Computed values

Formula & Space group & System & Method & Work function [eV] \\
\hline
nickel tin telluride (Ni$_{6}$SnTe$_{2}$) & I4mm & (100) surface, 5.6 Å film & DFT-PBEsol & 4.59 \\